## RuNiSi2 (P2_1)
r²SCAN results
enthalpy of formation: -0.59 eV per atom

## GeSi2C2Sn (P3m1), neutral Si vacancy (4-fold site), supercell size: 24 atoms
r²SCAN results
maximum host-atom displacement: 0.354 angstrom